First-principles data

Q: What does harmonic transition-state theory on RPBE//rev-vdW-DF2 give for the reaction O2* → 2 O* on Ir(111) precovered with 1.9 (MeCp) per nm² (1.61 nm² cell)?
A: The decadic logarithm of the forward rate coefficient in s⁻¹ at 200 °C is 12.0, the decadic logarithm of the forward rate coefficient in s⁻¹ at 300 °C is 12.2, the decadic logarithm of the forward rate coefficient in s⁻¹ at 400 °C is 12.3 and the log10 of the reverse rate constant in s⁻¹ at 300 °C, per site at unit coverages is -3.9.

Q: What does harmonic transition-state theory on rev-vdW-DF2 give for cleavage of SiH₂CH₂CHCH₂* into CH₂CHCH₂* and SiH₂* on PtSi(011) terminated by Si (axis convention b < a < c) (remark: this method missed its lab check on barriers)?
A: The decadic logarithm of the forward rate coefficient in s⁻¹ at 200 °C is 5.7, the decadic logarithm of the forward rate coefficient in s⁻¹ at 300 °C is 7.2, the decadic logarithm of the forward rate coefficient in s⁻¹ at 400 °C is 8.2 and the log10 of the reverse rate constant in s⁻¹ at 300 °C, per site at unit coverages is 8.0.

Task: estimate the harmonic transition-state theory on r2SCAN+rVV10//rev-vdW-DF2 result for the elementary step P2_ads → 2 P_ads at the Si-terminated TaSi₂(101̄2) surface (remark: the same calculation in rev-vdW-DF2 missed its lab check on barriers; the surface itself rearranges).
Answer: decadic logarithm of the forward rate coefficient in s⁻¹ at 200 °C 5.3, decadic logarithm of the forward rate coefficient in s⁻¹ at 300 °C 6.6 and decadic logarithm of the forward rate coefficient in s⁻¹ at 400 °C 7.6

Task: estimate the harmonic transition-state theory on optB88-vdW//rev-vdW-DF2 result for WOF₃(a) → WOF₂(a) + F(a) on the Si-terminated (112) face of the tetragonal polymorph of WSi₂ (remark: the same calculation in rev-vdW-DF2 missed its lab check on barriers; no saddle, as the path falls straight to the products).
Answer: decadic logarithm of the forward rate coefficient in s⁻¹ at 200 °C 13.0, decadic logarithm of the forward rate coefficient in s⁻¹ at 300 °C 13.1, decadic logarithm of the forward rate coefficient in s⁻¹ at 400 °C 13.1 and log10 of the reverse rate constant in s⁻¹ at 300 °C, per site at unit coverages 9.3

Q: What does harmonic transition-state theory on rev-vdW-DF2 give for the formation of CH₃C* and an adsorbed hydrogen atom from CH₃CH* on silicon-terminated C49-type TiSi₂(021) (Miller indices for a < c < b) (remark: this method missed its lab check on barriers)?
A: The decadic logarithm of the forward rate coefficient in s⁻¹ at 200 °C is 7.2, the decadic logarithm of the forward rate coefficient in s⁻¹ at 300 °C is 8.2, the decadic logarithm of the forward rate coefficient in s⁻¹ at 400 °C is 8.9 and the log10 of the reverse rate constant in s⁻¹ at 300 °C, per site at unit coverages is 4.4.

Q: What does harmonic transition-state theory on optB88-vdW//rev-vdW-DF2 give for the elementary step BH₃* + * → BH₂* + H* on Cu(111) (remark: the same calculation in rev-vdW-DF2 missed its lab check on barriers)?
A: The decadic logarithm of the forward rate coefficient in s⁻¹ at 200 °C is 6.9, the decadic logarithm of the forward rate coefficient in s⁻¹ at 300 °C is 8.0, the decadic logarithm of the forward rate coefficient in s⁻¹ at 400 °C is 8.8, the log10 of the reverse rate constant in s⁻¹ at 300 °C, per site at unit coverages is 11.4 and the log10 of the reaction probability per incident gas molecule at 300 °C is 0.0.

Q: What does harmonic transition-state theory on optB88-vdW//rev-vdW-DF2 give for cleavage of SiHN(CH₃)₂* into N(CH₃)₂* and SiH* on δ-Ni₂Si(100) terminated by Ni (axis convention b < a < c) (remark: the same calculation in rev-vdW-DF2 missed its lab check on barriers)?
A: The decadic logarithm of the forward rate coefficient in s⁻¹ at 200 °C is 1.2, the decadic logarithm of the forward rate coefficient in s⁻¹ at 300 °C is 3.2, the decadic logarithm of the forward rate coefficient in s⁻¹ at 400 °C is 4.6 and the log10 of the reverse rate constant in s⁻¹ at 300 °C, per site at unit coverages is 6.9.

Q: What does harmonic transition-state theory on RPBE//rev-vdW-DF2 give for the reaction IrI3* → IrI2* + I* on Al/Ir-terminated IrAl(110)?
A: The decadic logarithm of the forward rate coefficient in s⁻¹ at 200 °C is 11.7, the decadic logarithm of the forward rate coefficient in s⁻¹ at 300 °C is 11.8, the decadic logarithm of the forward rate coefficient in s⁻¹ at 400 °C is 11.9 and the log10 of the reverse rate constant in s⁻¹ at 300 °C, per site at unit coverages is 7.3.

Q: What does harmonic transition-state theory on RPBE//rev-vdW-DF2 give for *RhCl(PF₃)₂ + *Zn → *Rh(PF₃)₂ + *ZnCl on Rh(111) (remark: the saddle is only one stage's, and another may be higher; DFT didn't follow the whole path)?
A: The log10 k_fwd (s⁻¹ per site, unit coverages) at 200 °C is 13.0, the log10 k_fwd (s⁻¹ per site, unit coverages) at 300 °C is 13.1, the log10 k_fwd (s⁻¹ per site, unit coverages) at 400 °C is 13.1 and the log10 of the reverse rate constant in s⁻¹ at 300 °C, per site at unit coverages is 6.9.

Task: estimate the harmonic transition-state theory on optB88-vdW//rev-vdW-DF2 result for the reaction Rh(CH2CHCH2)* → Rh(CH2CCH2)* + H* on Si-terminated MnP-type RhSi(011) (axes b < a < c) (remark: the same calculation in rev-vdW-DF2 missed its lab check on barriers; the barrier may be too low, as DFT didn't follow the whole path).
Answer: decadic logarithm of the forward rate coefficient in s⁻¹ at 200 °C -0.9, decadic logarithm of the forward rate coefficient in s⁻¹ at 300 °C 1.7, decadic logarithm of the forward rate coefficient in s⁻¹ at 400 °C 3.6 and log10 of the reverse rate constant in s⁻¹ at 300 °C, per site at unit coverages 7.5

Q: What does harmonic transition-state theory on RPBE//rev-vdW-DF2 give for the reaction Al(acac)I* → AlI* + acac* on Al-terminated θ-CuAl2(001) (acac: acetylacetonate) (remark: the surface itself rearranges)?
A: The decadic logarithm of the forward rate coefficient in s⁻¹ at 200 °C is 1.9, the decadic logarithm of the forward rate coefficient in s⁻¹ at 300 °C is 3.8, the decadic logarithm of the forward rate coefficient in s⁻¹ at 400 °C is 5.2 and the log10 of the reverse rate constant in s⁻¹ at 300 °C, per site at unit coverages is 6.5.

Q: What does harmonic transition-state theory on rev-vdW-DF2 give for the elementary step CHCCHCCHCHO* + * → CHCCHCCHCO* + H* on Ru(0001) (remark: this method missed its lab check on barriers)?
A: The decadic logarithm of the forward rate coefficient in s⁻¹ at 200 °C is 13.0, the decadic logarithm of the forward rate coefficient in s⁻¹ at 300 °C is 13.0, the decadic logarithm of the forward rate coefficient in s⁻¹ at 400 °C is 13.1, the log10 of the reverse rate constant in s⁻¹ at 300 °C, per site at unit coverages is 8.4 and the log10 of the reaction probability per incident gas molecule at 300 °C is 0.0.